First-principles data

Calculations on a free-standing (0001) film of 4 cation layers cut from hexagonal (P-3m1) La2O3 (indexed on a 3.9 × 3.9 × 6.1 Å cell, 2×2 cell, with 5 HF taken up on each face per 53 Å² cell) with r²SCAN+rVV10 (remark: not checked against measurements; the film left that phase as it relaxed, and what it became depends on the search; the phase may yet survive in DFT) yield an expansion (+) or contraction (−) of the 1–2 cation layer spacing relative to bulk (numbering starts at the outermost layer, both faces averaged) of 22.4 % and an expansion (+) or contraction (−) of the 2–3 cation layer spacing relative to bulk (numbering starts at the outermost layer, both faces averaged) of 1.3 %.
With r²SCAN+rVV10, we obtain for a free-standing (010) film of 5 cation layers cut from polar orthorhombic (Pca21) Hf0.5Zr0.5O2 (polar axis c, Hf and Zr in alternate planes, bare) (remark: this method missed its lab check; it may have no barrier to the lower form; only metastable) a cation interlayer relaxation Δd_1,2 vs. bulk (counted from the higher-E_vac surface) of -1.7 %, a cation interlayer relaxation Δd_2,3 vs. bulk (counted from the higher-E_vac surface) of 8.0 % and a cation interlayer relaxation Δd_3,4 vs. bulk (counted from the higher-E_vac surface) of -0.1 %.
Calculations on a freestanding SnO₂ thin film with (001) surfaces and 2 cation layers derived from the orthorhombic α-PbO₂-type structure (Pbcn) (Miller indices referred to a 4.7 × 5.7 × 5.2 Å cell, clean surface) with r²SCAN+rVV10 (remark: this method missed its lab check; the film left that phase as it relaxed, and what it became depends on the search) yield an expansion (+) or contraction (−) of the 1–2 cation layer spacing relative to bulk (numbering starts at the outermost layer, both faces averaged) of -3.7 %.
Calculations on a free-standing (0001) film of 6 cation layers cut from wurtzite (P63mc) ZnO (2×2 cell, with 1 × (OH⁻ added on the positive face and H⁺ added on the negative face) per 36 Å² cell) with r²SCAN+rVV10 (remark: not checked against measurements) yield a deviation of the cation interplanar spacing d_1,2 from its bulk value (planes indexed from the surface with positive polarization charge) of -3.1 %, a deviation of the cation interplanar spacing d_2,3 from its bulk value (planes indexed from the surface with positive polarization charge) of -2.2 %, a deviation of the cation interplanar spacing d_3,4 from its bulk value (planes indexed from the surface with positive polarization charge) of -1.9 %, a deviation of the cation interplanar spacing d_4,5 from its bulk value (planes indexed from the surface with positive polarization charge) of -1.9 % and a deviation of the cation interplanar spacing d_5,6 from its bulk value (planes indexed from the surface with positive polarization charge) of -1.6 %.